Simulation summary

ZnMgI4 (space group P2/m), two-dimensional structure, 1 layer / DFT-LDA / electron affinity 4.50 eV